DFT results

formula & case & theory & remark & activation barrier relative to the adsorbed reactants [eV] & barrier height relative to the separated reactants [eV] & reverse barrier [eV] & overall Ea (max. rise from any state to a later state) [eV] \\
\hline
amorphous SiO2 surface with 4.1 fluorine atoms per square nanometer & etch step (*O)SiF3 + CF2(g) → SiF3-CF2-*O (CF2 inserting into the Si-O back bond; once the site has reacted with 2 HF), initial Si coordination: F at 1.56, F at 1.57, F at 1.57, O at 1.60 Å, bond broken: 1.60 Å, lateral cell area 1.45 nm² & HSE06-D3(BJ)//r2SCAN+rVV10 with a ωB97M-V cluster correction & r2SCAN+rVV10 missed its lab check on barriers; one patch of a glass that a learned potential made; one site of one small amorphous model; the surface is metastable, as it has a lower form & 1.13 & 0.90 & 1.06 & 1.13 \\